Computed values

BeSnP2 (I-42d) by an optimally tuned hybrid (PBE-based, with a spin-orbit correction) -> theoretical energy difference ΔEg between the smallest direct and fundamental band gaps using the optimally tuned (OT) hybrid 0.13 eV
Zr₂N (No. 164) by DFT-r2SCAN -> bulk modulus B0 159 GPa
MoW₃Se₈ (No. 187) by G0W0 with spin-orbit coupling -> theoretical Eg 1.30 eV
Al₂RaO₄ (No. 182) by G0W0@r²SCAN -> theoretical electronic energy gap Eg in the G0W0 approximation 6.49 eV
V₂GaK₃O₈ (No. 164) by r²SCAN+rVV10 -> ΔHf -2.47 eV per atom
ScZr6N8 (Fm-3m), dilute Rh solute by DFT-r2SCAN -> E_sol(Rh) 0.93 eV, solution energy of Rh referenced to its chemical potential at saturation 1.33 eV, ΔV per Rh atom -3.2 Å^3
CdGeP₂ chalcopyrite by DFT-r2SCAN -> mass per unit volume 4.56 g/cm3, signed distance to the hull of all other phases (positive above) -18 meV per atom, cohesive energy per atom 3.10 eV per atom [experiment: density = 4.48 g/cm³ (chalcopyrite)]
Ta₅Li₇O₁₆ (No. 1), no spin by r²SCAN+U -> theoretical Eg 2.42 eV
K3Ta(O2)4 (I-42m) by DFT-HSE06 -> theoretical Eg 5.46 eV
CeIrAsN (P4/nmm) by DFT-r2SCAN -> G-modulus 60 GPa, Young's modulus (Y) 152 GPa
In₂AgSbTe₂ (No. 119), temperature: 300, bands: hse06, doping: 20 by Boltzmann transport with scattering in proportion to the density of states (r²SCAN's bands fitted to HSE06's, with spin-orbit coupling) -> thermopower at p = 10²⁰ cm⁻³ and T = 300 K with a scattering rate proportional to the density of states 50 μV/K
MgIrGe (Pnma) by DFT-r2SCAN -> magnetic moment 0.00 Bohr magnetons per atom